Task: estimate the r2SCAN result for BaAu8Zn4 (space group No. 139).
Answer: mean interband ε2 from 800 to 2500 nm 59

Task: estimate the r2SCAN result for CaGa2Al (space group No. 62).
Answer: mean Bader charge (Ca) 1.39 e, mean Bader charge (Ga) -1.25 e and mean Bader charge (Al) 1.12 e

Task: estimate the r2SCAN result for ScPtZn3 (space group No. 11).
Answer: states at Fermi level with spin-orbit coupling 0.23 per eV per atom and cohesive energy with spin-orbit coupling 3.31 eV/atom

Task: estimate the r2SCAN+rVV10 result for C9H12Cl2N4 (space group No. 2).
Answer: distance to the next valence band 0.03 eV

Task: estimate the r2SCAN+rVV10 result for Sr2PbTe3 (space group Immm).
Answer: distance to the next valence band 0.13 eV

Task: estimate the r2SCAN result for Ti4C3As (space group No. 194).
Answer: field gradient Vzz (As) -11.9 ×10²¹ V/m², field gradient's asymmetry (As) 0.00, quadrupole coupling size (As) 89.7 MHz and highest NQR line (As) 44.9 MHz

Task: estimate the r2SCAN+U shifted to the HSE06 gap result for RaLaNiRuO6 (space group No. 82).
Answer: refractive index at long wavelengths 2.44, electronic permittivity 5.94, refractive index at 589 nm 2.63, birefringence at long wavelengths 0.033, birefringence at 589 nm 0.037 and onset of direct absorption at 1 per μm 2.58 eV

Task: estimate the HSE06 result for K2TaBr2Cl4 (space group No. 12).
Answer: computed least direct gap 1.47 eV